DFT results

Crystal & System & Method & Remark & Reaction free energy (25 °C, 1 bar of each gas) [eV] & Reaction free energy (400 °C, 1 bar of each gas) [eV] & Reaction free energy (900 °C, 1 bar of each gas) [eV] \\
\hline
non-crystalline InGaZnO$_4$ & reaction In-O + HCl → In-Cl + H-O of one molecule with one In-O bond, a single bond of length 2.12 Å selected for low TS energy, target In bound to 6 O, departing O bound to 1 Zn plus 2 In at 116° and 138° from the bond & r2SCAN+rVV10 & this method missed its lab check on reaction energies; a learned potential made the glass; other bonds change too; the search is unsure in glasses with a metal; the molecule falls apart with no barrier & 0.19 & 0.79 & 1.56 \\